Calculated properties

Q: What does r2SCAN+rVV10 give for Cmcm LaRh(010) on I4/mmm BaO2(001) (remark: this method failed a lab check: work of separation)?
A: The work of separation W_sep is 2.67 J/m^2.

Q: What does r²SCAN give for cubic Nb6SbSn (space group Pm-3, #200)?
A: The B0 is 176 GPa.

Q: What does r2SCAN+rVV10 give for trigonal SrMg2Sb2(0001) on a trigonal CaMg2Sb2(0001) substrate, lattice match 2?
A: The work of separation W_sep is 1.34 J/m^2, the shortest distance across the interface is 2.89 Å and the interfacial dipole shift is -0.0548 eV.

Task: estimate the r2SCAN+rVV10 result for Pbcn Mo2C(010) on R-3m MgCN2(01-12).
Answer: shortest distance across the interface 2.28 Å and interfacial dipole shift 1.04 eV

Task: estimate the r2SCAN+rVV10 result for hexagonal Sm(0001) on a cubic BaF2(110) substrate, lattice match 3 (remark: this method failed a lab check: work of separation).
Answer: work of separation W_sep 0.709 J/m^2

Q: What does r2SCAN+rVV10 give for orthorhombic Cu2ZnSiS4(010) on a tetragonal Cu2HgSiTe4(103) substrate?
A: The work of separation W_sep is 0.297 J/m^2, the shortest distance across the interface is 2.28 Å and the interfacial dipole shift is -0.0625 eV.

Task: estimate the r²SCAN result for delta′-NTi2 (space group I41/amd, #141).
Answer: shear modulus μ 115 GPa and Young modulus 289 GPa

Task: estimate the r2SCAN+rVV10 with HSE06 band edges result for rhombohedral KHoS2(0001) on a tetragonal AgGaSe2(101) substrate (remark: 4f levels left out).
Answer: VBO (KHoS2 relative to AgGaSe2) 1.31 eV and CBO (KHoS2 relative to AgGaSe2) 3.10 eV